r²SCAN predicts that W7Mo24Fe (Fm-3m) has an E_f of 0.0 eV atom⁻¹. r²SCAN gives NbSi (Immm) an E_f of -0.5 eV atom⁻¹.